Formula	Symmetry	Theory	Result
V₃P	#82	r²SCAN	charge-current spin polarization P_j (majority spin positive) 0.0 %; minimum directional plasma frequency 1.59 eV; maximum plasma frequency over all directions 1.83 eV; resistivity–mean free path product 25.7 10⁻¹⁶ Ω m²; (ρλ)_min (best transport axis) 23.4 10⁻¹⁶ Ω m²; highest ρλ among the transport axes 27.0 10⁻¹⁶ Ω m²
KSr₃SnSb	#26	r2SCAN+rVV10	density ρ 3.99 g/cm^3; formation energy with respect to competing phases 82 meV/atom; E_coh 2.96 eV atom⁻¹
GaAl₄Sb₅	#44	DD-r2SCANH with spin-orbit coupling	excess of the smallest direct bandgap over the fundamental bandgap at the DD-r2SCANH level 0.30 eV
Sc3AlN	Pm-3m	PBEsol	electrical resistivity due to phonon scattering at 300 K along the least resistive direction 20.22 μΩ-cm; electrical resistivity anisotropy ratio (max/min) 1.00; electrical resistivity of a square nanowire 8 nm wide at 300 K 50.5 μΩ-cm
Rb₂KAlCl₆	#225	r2SCAN+rVV10	formation energy per atom -2.15 eV atom⁻¹
Ra₂SrHf₃O₉	#69	r²SCAN	cell volume per atom 14.6 Å³ per atom
ThSiS	#44	r²SCAN	computed bandgap energy 0.00 eV
SrTl2	P63/mmc	r²SCAN	magnetization M 0.00 μ_B/atom